First-principles data

ScAgBaTe3 (space group P21/m) by r²SCAN+rVV10 => elastic modulus c44 24.7 GPa, elastic modulus c55 15.4 GPa, elastic modulus c66 35.5 GPa, elastic modulus c15 -7.2 GPa, elastic modulus c25 -1.7 GPa, elastic modulus c35 4.3 GPa
Ir8V (space group I4/mmm) by r2SCAN => elastic modulus c11 680 GPa, elastic modulus c12 150 GPa, elastic modulus c13 255 GPa, elastic modulus c33 584 GPa, elastic modulus c44 272 GPa, elastic modulus c66 181 GPa
TaZrN (space group P4/nmm) by r2SCAN => elastic modulus c11 316 GPa, elastic modulus c12 163 GPa, elastic modulus c13 164 GPa, elastic modulus c33 432 GPa, elastic modulus c44 111 GPa, elastic modulus c66 137 GPa
Ti3Mo3B4 (space group Amm2) by r2SCAN => elastic modulus c11 487 GPa, elastic modulus c12 134 GPa, elastic modulus c13 133 GPa, elastic modulus c22 487 GPa, elastic modulus c23 143 GPa, elastic modulus c33 488 GPa
HfTi2Pt4Sb4 (space group I-42m) by r2SCAN => elastic modulus c11 185 GPa, elastic modulus c12 107 GPa, elastic modulus c13 105 GPa, elastic modulus c33 175 GPa, elastic modulus c44 58.4 GPa, elastic modulus c66 68.2 GPa
GaZnZrMg (space group Pmmm) by r2SCAN => elastic modulus c11 156 GPa, elastic modulus c12 74.9 GPa, elastic modulus c13 65.7 GPa, elastic modulus c22 169 GPa, elastic modulus c23 35.1 GPa, elastic modulus c33 153 GPa
TaCoIrZn (space group F-43m) by r2SCAN => elastic modulus c11 291 GPa, elastic modulus c12 201 GPa, elastic modulus c44 126 GPa
MgAg3F7 (space group C2/m) by r2SCAN => elastic modulus c46 1.0 GPa
V4MgO10 (space group P-1) by r²SCAN+U => elastic modulus c44 51.2 GPa, elastic modulus c55 40.8 GPa, elastic modulus c66 53.1 GPa, elastic modulus c14 -0.1 GPa, elastic modulus c15 -8.9 GPa, elastic modulus c16 15.9 GPa
Ir2Co (space group Cmcm) by r2SCAN => elastic modulus c44 223 GPa, elastic modulus c55 201 GPa, elastic modulus c66 216 GPa
Al5Y9S21 (space group R3) by r2SCAN => elastic modulus c15 0.1 GPa
half-Heusler PtTbSb by r2SCAN => elastic modulus c11 179 GPa, elastic modulus c12 73.3 GPa, elastic modulus c44 52.5 GPa
Al3Cu2NiZr2Sc (space group Amm2) by r2SCAN => elastic modulus c11 172 GPa, elastic modulus c12 108 GPa, elastic modulus c13 100 GPa, elastic modulus c22 195 GPa, elastic modulus c23 77.8 GPa, elastic modulus c33 204 GPa
TiNi9Ge2 (space group P4/mmm) by r2SCAN => elastic modulus c11 297 GPa, elastic modulus c12 174 GPa, elastic modulus c13 174 GPa, elastic modulus c33 292 GPa, elastic modulus c44 129 GPa, elastic modulus c66 126 GPa
PtPd2Nb2 (space group Immm) by r2SCAN => elastic modulus c44 125 GPa, elastic modulus c55 47.7 GPa, elastic modulus c66 103 GPa
C4H9Br2NO2Pb2 (space group P-1) by r²SCAN+rVV10 => elastic modulus c24 0.3 GPa, elastic modulus c25 -0.1 GPa, elastic modulus c26 -0.7 GPa, elastic modulus c34 -4.0 GPa, elastic modulus c35 -0.9 GPa, elastic modulus c36 0.4 GPa